Calculated properties

[DFT-LDA] bilayer of SnSSe (S-Sn-Se from the bottom) on PtSe2 in AbC BaC stacking, sites lettered from the bottom, anions in capitals, strained to a common lattice (remark: not checked against measurements): valence band maximum relative to the vacuum above = -5.569 eV, conduction band minimum relative to the vacuum above = -5.256 eV
[optB88-vdW//rev-vdW-DF2] the reaction CH3CH2OH* → CH3CH2O* + H* on Ru(0001) precovered with 1.9 chd per nm², 1.59 nm² cell, chd: 1,3-cyclohexadiene (remark: the same calculation in rev-vdW-DF2 missed its lab check on clean surfaces' barriers; the clean surface's cell may differ in width): energy of the transition state less that on the clean surface, both relative to the gas = -0.12 eV
[optB88-vdW//rev-vdW-DF2] the reaction SiH2I2* → SiHI2* + H* on Si-terminated MnP-type RhSi(011) (axes b < a < c) precovered with 12.6 Si per nm², 1.58 nm² cell (remark: the same calculation in rev-vdW-DF2 missed its lab check on clean surfaces' barriers; the search may have missed a lower arrangement of the layer): activation barrier from the adsorbed reactant = 0.34 eV, reverse activation barrier from the separately adsorbed products = 1.13 eV, energy of the transition state relative to the gas-phase reactant = -0.41 eV
[harmonic transition-state theory on r2SCAN+rVV10//rev-vdW-DF2] the reaction IrH(PF3)4* → Ir(PF3)4* + H* on Ir(111) precovered with 5.0 P per nm², 1.61 nm² cell (remark: the same calculation in rev-vdW-DF2 missed its lab check on clean surfaces' barriers): log10 of the forward rate constant in s⁻¹ (200 °C) = -1.2, log10 of the forward rate constant in s⁻¹ (300 °C) = 1.5, log10 of the forward rate constant in s⁻¹ (400 °C) = 3.3, log10 of the backward rate constant in s⁻¹ (300 °C, per site at unit coverages) = -4.5, log10 of the reaction probability per collision from the gas (300 °C) = -10.4
[TASK] Si vacancy near the interface of coherently strained Si0.75Ge0.25 on a Si(001) substrate, 3.4 Å into the Si from interface 1 (remark: one site in one model; one charge is only metastable; the same calculation in HSE06 missed its lab check): transition level above valence band of Si0.75Ge0.25 (+2/+1) = -0.32 eV
[DD-PBE0 on HSE06 geometries] theta-Al2O3, complex of Hf at the Al position and Mg at the Al position (Hf_Al–Mg_Al), charge +1, spin 1/2, on the Al site with 6 O at a mean 1.93 Å and the Al site with 6 O at a mean 1.93 Å, about C1 symmetry, nucleus: Mg with 6 O at 1.97 to 2.09 Å, part of the defect, 2.08 Å from the atom with the most spin (remark: HSE06, which gave the structure, may spread the hole too far; the isotropic part lacks core polarization): isotropic ²⁵Mg hyperfine coupling a = 1.96 MHz, axial ²⁵Mg hyperfine coupling b (A∥ = a + 2b) = -0.28 MHz
[r²SCAN] amorphous In-Ga-Zn oxide (In:Ga:Zn = 3:1:1), O atom (bonded to 3 In and 1 Zn; 2.71 Å from the defect) at an O vacancy holding one H (charge -1; as H on metal; the missing O was bonded to 2 In, 1 Ga and 1 Zn; nearest metals Zn at 2.0 Å, Ga at 2.1 Å, In at 2.3 Å, In at 2.5 Å and In at 3.2 Å) (remark: not checked against measurements; a learned potential made the glass; it may ionize in a larger cell; metals trap two of the electrons, and in HSE06 such forms are almost never as stable as charge +1; without the cell's charged background, about 0.2 eV higher per unit of positive charge; with the core hole its sign may differ): initial-state O 1s binding-energy shift (relative to its element's mean in the defect-free film) = -0.09 eV, initial-state O 1s binding-energy shift (relative to the same atom without the defect) = 0.02 eV
[optB88-vdW on rev-vdW-DF2 geometries] pristine (111) facet of Pt, ordered monolayer of the thiol C11H24OS (R-SH → RS* + ½ H2, R = 11-hydroxyundecyl) (remark: not checked against measurements; a small difference, which magnifies errors): reaction energy per added molecule (on going from 3.75 to 4.28 per nm², negative if favourable) = -2.6 eV, reaction energy per added molecule (on going from 4.28 to 5.00 per nm², negative if favourable) = -1.8 eV
[r2SCAN on HSE06 geometries] GaN, complex of Mn at the Ga position and a missing Ga atom (Mn_Ga–v_Ga), charge +1, spin 2, about C1 symmetry, nucleus: N with 3 Ga at 1.93 Å, 5.13 Å from the atom with the most spin (remark: a state with opposed spins is lower; the ground state is unsure; in a test radical the isotropic part was over 25% off the all-electron value): isotropic ¹⁴N hyperfine coupling a = 14.7 MHz, axial ¹⁴N hyperfine coupling b (A∥ = a + 2b) = 8.91 MHz
[r²SCAN] Al3Ir in P6_3/mmc, no. 194, free-standing (11-20) nanofilm (thickness 1.07 nm), 5 atomic layers, 300 K, current along [1-100] (remark: not checked against measurements): ballistic conductance per width (Fermi level shifted by -0.2 eV) = 6.39 G₀/nm, ballistic conductance per width (Fermi level shifted by -0.1 eV) = 5.81 G₀/nm, ballistic conductance per width (Fermi level shifted by +0.1 eV) = 5.58 G₀/nm, ballistic conductance per width (Fermi level shifted by +0.2 eV) = 4.96 G₀/nm
[HSE06-D3(BJ)//r2SCAN+rVV10] β-Si3N4(0001) with 6.0 NH2 and 6.0 NH per nm², reaction N-SiHCl2* + H → N-SiCl2* + H2 (hydrogen abstraction by a radical; following N-H* + SiHCl3 → N-SiHCl2* + HCl; the grafted Si is bonded to one NH of the surface), 1.50 nm² cell (remark: not checked against measurements): reaction energy (from the separated reactants to the separated products) = -0.59 eV, reaction energy (from the separated reactants to the adsorbed products, before desorption) = -0.66 eV, desorption energy of the gaseous product = 0.07 eV
[HSE06 ΔSCF on r2SCAN+rVV10 geometries] α-cristobalite SiO2(101) slab with single (Q3) silanols at a coverage of 4.9 nm⁻², C atom (in a molecule with no bond to the surface; bonded to 3 H and C; one of 8 alike) of intact adsorbed Hf(NEt2)4, coverage 0.61 per nm² (remark: not checked against measurements; at best metastable, as a reacted form is lower): core-level C 1s binding-energy shift (relative to C bonded to 3 H and C in gaseous Hf(NEt2)4) = 0.24 eV
[HSE06 on r2SCAN+rVV10 geometries] polar Pca2₁ phase of ZrO2 with 6.25 cat.% La and compensating vacancies on 1.56% of O sites, (001) film at +1% biaxial strain, one quasi-random Zr30La2O63 cell, uniform polarization reversal with the polar and spacer layers swapping roles (remark: not checked against measurements): switching barrier = 26.2 meV per formula unit
[r2SCAN-D4//ωB97X-D3(BJ)] the gas-phase dissociative electron attachment e⁻ + Zr(tBu)(OMe)3 → Zr(OMe)3 + tBu⁻ (remark: not checked against measurements): thermochemical threshold energy at 0 K = 2.56 eV
[CCSD(T)//ωB97X-D3(BJ)] gas-phase proton-transfer reaction WBr5 + HI → WBr4I + HBr (remark: the same calculation in ωB97M-V missed its lab check on transition metals' reaction enthalpies; strong spin-orbit coupling is left out): reaction enthalpy at 298 K = -3.3 kJ/mol
[r²SCAN] 4H-SiC in P6_3mc, no. 186, complex of Mg at the Si position and vanadium at the Si position, 4H polytype, charge -1, Cs symmetry, local vibrational mode: the 2nd highest of 5, mostly of atoms other than the defect's Mg, in a phonon gap (remark: its lab check passed, but had no case like this; the structure may be metastable in r2SCAN): harmonic wavenumber = 714 cm-1, harmonic wavenumber (²⁶Mg in place of ²⁴Mg at the defect's Mg) = 714 cm-1
[B3LYP-D4/C-PCM] HF2⁻-mediated Si–N bond breaking in the SiF3-NHSiH3 cluster model of silicon nitride in water, 4 further explicit waters, etchant at 1 mol/L, associative path (remark: this method missed its lab check; ωB97M-V's Si-N barriers are far below those from measured etch rates): Gibbs energy rise at 25 °C (between the two points that set ωB97M-V's barrier) = 28.6 kJ/mol
[HSE] Si, complex of a substitutional In atom and a substitutional Te atom (In_Si–Te_Si), net spin 0 μB at charge +1 and 1 μB at charge 0 (remark: depends on the cell's size; such values missed their lab check): relaxation energy (charge +1, from the geometry of charge 0) = 0.04 eV, Huang Rhys factor (charge +1, from the geometry of charge 0) = 2.5, effective phonon energy (charge +1, along the +1/0 configuration coordinate) = 14 meV, relaxation energy (charge 0, from the geometry of charge +1) = 0.03 eV, Huang Rhys factor (charge 0, from the geometry of charge +1) = 2.1, effective phonon energy (charge 0, along the +1/0 configuration coordinate) = 12 meV
[r2SCAN on r2SCAN+rVV10 geometries] Ge(100)-(2×1):H,OH with one of each on every dimer and all OH along the same edge of the row, Cl atom (in ClH2Si; bonded to Si; accepting an H bond from O) of the adsorbed product of the step O-H* + SiH2Cl2 → O-SiH2Cl* + HCl, coverage 0.78 per nm² (remark: the product may have lower forms): Bader charge of Cl (ground state) = -0.78 e, Bader charge of Cl (with the core hole, counting its charge) = -0.01 e, adsorbate's gain of Bader electrons with the core hole (which overstates the charge transfer) = 0.15
[transition-state theory with Eckart tunneling on ωB97M-V//ωB97X-D3(BJ)] gas-phase proton-transfer reaction SiCl(OH)3 + H2O → Si(OH)4 + HCl (remark: this method missed its lab check on rates; part of the path wasn't followed, so the barrier may be higher): log10 of the reaction probability per collision (100 °C, high-pressure limit) = -12.2, log10 of the reaction probability per collision (200 °C, high-pressure limit) = -10.7, log10 of the reaction probability per collision (300 °C, high-pressure limit) = -9.7, log10 of the reaction probability per collision (400 °C, high-pressure limit) = -9.0
[r²SCAN] C-doped InAlP2 (P-4m2, 6.25% of Al sites substituted, 6.8×10²⁰ cm⁻³), ordered alloy, periodic array of neutral dopants, at the undoped r2SCAN lattice, site symmetry m, no spin-orbit coupling (remark: not checked against measurements; another form is close in energy, and other methods may prefer it): energy of the conduction valley at 0.21 of the way from Γ to Z relative to the band edge (undoped host) = 0.134 eV, change on doping in the energy of the conduction valley at 0.21 of the way from Γ to Z relative to the band edge = 0.029 eV, energy of the conduction valley at R relative to the band edge (undoped host) = 0.267 eV, change on doping in the energy of the conduction valley at R relative to the band edge = -0.170 eV
[RPBE on r2SCAN geometries] TiSi2 in Cmcm, Zn on Si's site, the lowest of the inequivalent sites (remark: not checked against measurements): solution energy (against bulk Zn and bulk Si) = 0.12 eV
[r²SCAN] amorphous indium gallium zinc oxide with an atomic ratio of In:Ga:Zn = 1:1:4, Zn atom (neighbours O at 1.90, 1.94 and 1.99 Å; H at 1.75 Å; nearest metal Zn at 2.83 Å; 1.75 Å from the defect) at an O vacancy holding one H (charge 0; as H on metal; the missing O was bonded to 1 In and 2 Zn; nearest metals Zn at 1.8 Å, Zn at 1.9 Å, In at 2.5 Å, Zn at 2.8 Å and In at 3.0 Å) (remark: not checked against measurements; a learned potential made the glass; the isotropic part lacks core polarization; this form is never the stable one in HSE06): isotropic ⁶⁷Zn hyperfine coupling = 10.0 MHz, principal ⁶⁷Zn hyperfine value (smallest in size) = 7.8 MHz, principal ⁶⁷Zn hyperfine value (middle in size) = 9.6 MHz, principal ⁶⁷Zn hyperfine value (largest in size) = 12.6 MHz
[RPBE on rescaled r2SCAN geometries] TiAl3 in I4/mmm, no. 139, P at a vacancy trap on the Ti sublattice, P next to 3 Ti and 9 Al, one Al atom moved from its own site to a site of Ti (remark: not checked against measurements): binding energy of interstitial P to the vacancy (positive if they attract, without zero-point energy) = 2.15 eV, binding energy of interstitial P to the vacancy (positive if they attract, with zero-point energy from r2SCAN) = 2.16 eV